{"compound": "gaseous Ni(iPr-fmd)2", "system": "iPr-fmd: N,N'-diisopropylformamidinato", "method": "PBE0-D3(BJ)", "remark": "a ground state's spin is unsure", "shortest centre–ligand Ni–N bond length [Å]": 1.923, "r_max(Ni–N), central atom to ligand [Å]": 1.927, "intrinsic atomic orbital partial charge on the central nickel [e]": 0.89, "net Bader charge on the Ni center [e]": 0.97}
{"compound": "a-InGaZnO (In:Ga:Zn = 1:2:1)", "system": "O atom (of a hydroxyl; neighbours Ga at 1.87 Å (which has 4 O), In at 2.13 Å (5 O); H at 1.001 Å; 1.0 Å from the defect) at interstitial H (charge +1; as a hydroxyl; nearest metals In at 2.5 Å, Ga at 2.5 Å, In at 2.6 Å, Ga at 3.0 Å and Ga at 3.0 Å)", "method": "LAK on r²SCAN geometries", "remark": "such values missed their lab check; a learned potential made the glass; includes a lasting rearrangement of the glass", "NQCC C_Q for ¹⁷O [MHz]": 6.87, "electric-field-gradient (EFG) asymmetry η": 0.57}